First-principles data

Calculations on substitutional Ir on a top-layer site of the ferromagnetic Ni(111) surface with RPBE on rescaled rev-vdW-DF2 geometries (remark: the same calculation in rev-vdW-DF2 missed its lab check on pure metals) yield a substitution energy (Ir taken from solid Ir, Ni returned to ferromagnetic solid Ni) of 0.01 eV and a segregation energy (from the like site 4.0 Å deep, negative if this site is favored) of -0.04 eV.